gaseous AsCl2(hmds), name: (bis(trimethylsilyl)amino)dichloroarsine; G0W0@ωB97X-D3(BJ)//ωB97X-D3(BJ); binding energy of occupied level 7 (counted from the highest, with levels of like energy grouped): 11.9 eV; binding energy of occupied level 8 (counted from the highest, with levels of like energy grouped): 12.1 eV; binding energy of occupied level 9 (counted from the highest, with levels of like energy grouped): 12.6 eV; binding energy of occupied level 10 (counted from the highest, with levels of like energy grouped): 13.6 eV; binding energy of occupied level 11 (counted from the highest, with levels of like energy grouped): 13.9 eV; binding energy of occupied level 12 (counted from the highest, with levels of like energy grouped): 14.2 eV
gaseous ZrF2(NMe2)2, name: bis(dimethylamido)difluorozirconium; G0W0@ωB97X-D3(BJ)//ωB97X-D3(BJ) (remark: not checked against measurements); binding energy of occupied level 7 (counted from the highest, with levels of like energy grouped): 13.8 eV; binding energy of occupied level 8 (counted from the highest, with levels of like energy grouped): 14.0 eV; binding energy of occupied level 9 (counted from the highest, with levels of like energy grouped): 14.1 eV; binding energy of occupied level 10 (counted from the highest, with levels of like energy grouped): 14.2 eV; binding energy of occupied level 11 (counted from the highest, with levels of like energy grouped): 14.6 eV; binding energy of occupied level 12 (counted from the highest, with levels of like energy grouped): 15.4 eV
gaseous GeCl4(NH3), name: amminetetrachlorogermanium; G0W0@ωB97X-D3(BJ)//ωB97X-D3(BJ); binding energy of occupied level 7 (counted from the highest, with levels of like energy grouped): 14.9 eV; binding energy of occupied level 8 (counted from the highest, with levels of like energy grouped): 18.2 eV; binding energy of occupied level 9 (counted from the highest, with levels of like energy grouped): 18.7 eV
gaseous VO(OiPr)3, name: triisopropoxooxovanadium; G0W0@ωB97X-D3(BJ)//ωB97X-D3(BJ) (remark: not checked against measurements); binding energy of occupied level 7 (counted from the highest, with levels of like energy grouped): 12.9 eV; binding energy of occupied level 8 (counted from the highest, with levels of like energy grouped): 12.9 eV; binding energy of occupied level 9 (counted from the highest, with levels of like energy grouped): 13.3 eV; binding energy of occupied level 10 (counted from the highest, with levels of like energy grouped): 13.6 eV; binding energy of occupied level 11 (counted from the highest, with levels of like energy grouped): 13.7 eV; binding energy of occupied level 12 (counted from the highest, with levels of like energy grouped): 13.8 eV
gaseous Pt(NH2)(acac), name: (acetylacetonato)(amido)platinum; G0W0@ωB97X-D3(BJ)//ωB97X-D3(BJ) (remark: not checked against measurements); binding energy of occupied level 7 (counted from the highest, with levels of like energy grouped): 11.4 eV; binding energy of occupied level 8 (counted from the highest, with levels of like energy grouped): 12.8 eV; binding energy of occupied level 9 (counted from the highest, with levels of like energy grouped): 13.4 eV; binding energy of occupied level 10 (counted from the highest, with levels of like energy grouped): 13.9 eV; binding energy of occupied level 11 (counted from the highest, with levels of like energy grouped): 14.3 eV; binding energy of occupied level 12 (counted from the highest, with levels of like energy grouped): 14.5 eV
gaseous Nb(NtBu)F, name: (tert-butylimido)fluoroniobium; G0W0@ωB97X-D3(BJ)//ωB97X-D3(BJ) (remark: not checked against measurements); binding energy of occupied level 7 (counted from the highest, with levels of like energy grouped): 13.1 eV; binding energy of occupied level 8 (counted from the highest, with levels of like energy grouped): 13.8 eV; binding energy of occupied level 9 (counted from the highest, with levels of like energy grouped): 13.9 eV; binding energy of occupied level 10 (counted from the highest, with levels of like energy grouped): 13.9 eV; binding energy of occupied level 11 (counted from the highest, with levels of like energy grouped): 13.9 eV; binding energy of occupied level 12 (counted from the highest, with levels of like energy grouped): 14.0 eV
gaseous Co(CO)2(NO)(CNMe), name: dicarbonyl(methyl isocyanide)(nitrosyl)cobalt; G0W0@ωB97X-D3(BJ)//ωB97X-D3(BJ) (remark: not checked against measurements; spin-contaminated); binding energy of occupied level 7 (counted from the highest, with levels of like energy grouped): 13.2 eV; binding energy of occupied level 8 (counted from the highest, with levels of like energy grouped): 13.7 eV; binding energy of occupied level 9 (counted from the highest, with levels of like energy grouped): 14.1 eV; binding energy of occupied level 10 (counted from the highest, with levels of like energy grouped): 14.2 eV; binding energy of occupied level 11 (counted from the highest, with levels of like energy grouped): 14.4 eV; binding energy of occupied level 12 (counted from the highest, with levels of like energy grouped): 14.4 eV
gaseous MoO2S, name: dioxosulfidomolybdenum; G0W0@ωB97X-D3(BJ)//ωB97X-D3(BJ) (remark: not checked against measurements); binding energy of occupied level 7 (counted from the highest, with levels of like energy grouped): 14.1 eV; binding energy of occupied level 8 (counted from the highest, with levels of like energy grouped): 14.5 eV; binding energy of occupied level 9 (counted from the highest, with levels of like energy grouped): 14.7 eV; binding energy of occupied level 10 (counted from the highest, with levels of like energy grouped): 20.9 eV; binding energy of occupied level 11 (counted from the highest, with levels of like energy grouped): 28.4 eV
gaseous As(NEtMe)2(OH), name: bis(ethylmethylamino)(hydroxy)arsine; G0W0@ωB97X-D3(BJ)//ωB97X-D3(BJ); binding energy of occupied level 7 (counted from the highest, with levels of like energy grouped): 12.6 eV; binding energy of occupied level 8 (counted from the highest, with levels of like energy grouped): 13.1 eV; binding energy of occupied level 9 (counted from the highest, with levels of like energy grouped): 13.6 eV; binding energy of occupied level 10 (counted from the highest, with levels of like energy grouped): 14.0 eV; binding energy of occupied level 11 (counted from the highest, with levels of like energy grouped): 14.7 eV; binding energy of occupied level 12 (counted from the highest, with levels of like energy grouped): 15.0 eV
gaseous AcOnBu, name: butyl acetate; G0W0@ωB97X-D3(BJ)//ωB97X-D3(BJ); binding energy of occupied level 7 (counted from the highest, with levels of like energy grouped): 13.4 eV; binding energy of occupied level 8 (counted from the highest, with levels of like energy grouped): 13.9 eV; binding energy of occupied level 9 (counted from the highest, with levels of like energy grouped): 14.6 eV; binding energy of occupied level 10 (counted from the highest, with levels of like energy grouped): 14.9 eV; binding energy of occupied level 11 (counted from the highest, with levels of like energy grouped): 15.3 eV; binding energy of occupied level 12 (counted from the highest, with levels of like energy grouped): 16.0 eV
gaseous CoCp(C2Me2)(CO), name: (2-butyne)(carbonyl)(cyclopentadienyl)cobalt; G0W0@ωB97X-D3(BJ)//ωB97X-D3(BJ) (remark: not checked against measurements); binding energy of occupied level 7 (counted from the highest, with levels of like energy grouped): 10.0 eV; binding energy of occupied level 8 (counted from the highest, with levels of like energy grouped): 10.2 eV; binding energy of occupied level 9 (counted from the highest, with levels of like energy grouped): 13.1 eV; binding energy of occupied level 10 (counted from the highest, with levels of like energy grouped): 13.7 eV; binding energy of occupied level 11 (counted from the highest, with levels of like energy grouped): 14.0 eV; binding energy of occupied level 12 (counted from the highest, with levels of like energy grouped): 14.4 eV
gaseous Si(vinyl)F2, name: difluoro(vinyl)silicon; G0W0@ωB97X-D3(BJ)//ωB97X-D3(BJ) (remark: not checked against measurements); binding energy of occupied level 7 (counted from the highest, with levels of like energy grouped): 15.7 eV; binding energy of occupied level 8 (counted from the highest, with levels of like energy grouped): 16.2 eV; binding energy of occupied level 9 (counted from the highest, with levels of like energy grouped): 16.7 eV; binding energy of occupied level 10 (counted from the highest, with levels of like energy grouped): 17.2 eV; binding energy of occupied level 11 (counted from the highest, with levels of like energy grouped): 17.5 eV; binding energy of occupied level 12 (counted from the highest, with levels of like energy grouped): 19.0 eV